## MnRhSn (#194)
r2SCAN results
volume: 16.6 Å3/atom

## NaCmNb$_{4}$O$_{12}$ (#139)
r2SCAN results
n-type DOS effective mass: 1.2 m₀
effective conduction band density of states (300 K): 3.2e+19 cm^-3
energy offset of the next same-spin conduction band: 0.05 eV
effective hole mass: 2.6 m₀
m*$_{DOS}$,h: 4.8 m₀
effective density of states in the valence band at 300 K: 2.6e+20 cm^-3

## CrPrTeO₆ (P3̄1c)
r²SCAN+U shifted to the HSE06 gap results
refractive index in the long-wavelength limit: 1.93
electronic dielectric constant: 3.72
real refractive index (589 nm): 1.96
zero-frequency electronic birefringence Δn(0): 0.058
double refraction for 589 nm light: 0.065
Abbe coefficient: 39

## IrBr2Cl (C2/m), 193Ir Mössbauer spectrum
r²SCAN+rVV10 results
iridium isomer shift referenced to metallic iridium: -1.70 mm/s

## Ca$_{3}$Ag$_{5}$ (#189)
r2SCAN results
volume: 23.9 Å3/atom

## Ca$_{3}$Pd$_{4}$Ga$_{2}$ (#12)
r2SCAN results
remark: metallic, and in good metals electrons carry most of the heat
ratio of bulk to shear moduli (K/G): 2.91
longitudinal speed of sound: 4.14 km s⁻¹
speed of sound (transverse waves): 2.01 km s⁻¹
average sound velocity: 2.26 km s⁻¹
Debye characteristic temperature: 244 K
κ$_{min}$: 0.60 W m-1 K-1

## Ba$_{6}$As$_{2}$PCl$_{3}$ (#12)
r²SCAN+rVV10 results
Ba–P nearest-neighbor distance: 3.17 Å
Ba–As nearest-neighbor distance: 3.22 Å
Ba–Cl nearest-neighbor distance: 3.36 Å

## Rh2CuSi (P4/mmm)
r2SCAN results
real part of the relative permittivity at 633 nm: 0.26
absorptive part ε$_{2}$ of the complex permittivity for 633 nm light: 19

## C$_{18}$H$_{8}$N$_{4}$O$_{2}$ (#12)
r²SCAN+rVV10 results
conduction-band effective mass along b: 1.5 m₀
electron effective mass along the c axis: 1.9 m₀
effective electron mass along a*: 31 m₀

## InGe$_{2}$NbO$_{8}$ (#119)
r²SCAN shifted to the HSE06 gap results
ordinary refractive index at 589 nm: 2.06
n (E ∥ c, λ = 589 nm): 2.16

## Sc2Pd2Ga3Ge (Cm)
r2SCAN results
optical absorption per unit volume of a small spherical particle in water between 400 and 700 nm: 14 μm²/μm³
optical absorption per unit volume of a small spherical particle in water between 700 and 1350 nm: 4.9 μm²/μm³

## Nb$_{5}$Pt$_{4}$Au (#123)
r2SCAN results
450 nm reflectance: 55 %
550 nm reflectance: 61 %
633 nm reflectance: 64 %
650 nm reflectance: 64 %

## KAuSe (#63)
HSE06 results
calculated energy gap: 2.74 eV

## La4Bi2AsS (Imma)
r²SCAN+rVV10 results
occupation n_5d per La atom: 2.0
occupation n_4f per La atom: 0.2
occupied La 4f band centre relative to E$_{F}$: -1.84 eV
occupation n_6s per Bi atom: 1.6
occupied Bi 6s band centre relative to E$_{F}$: -10.56 eV
occupation n_6p per Bi atom: 3.6

## Cs3Hg2CdF9 (P-3m1)
r²SCAN shifted to the HSE06 gap results
refractive index in the long-wavelength limit: 1.64
electronic dielectric constant: 2.68
real refractive index (589 nm): 1.66
zero-frequency electronic birefringence Δn(0): 0.001
double refraction for 589 nm light: 0.001
Abbe coefficient: 40

## BaRu3O9 (P21/m)
HSE06 results
calculated smallest valence-to-conduction band separation at the same k-point: 0.45 eV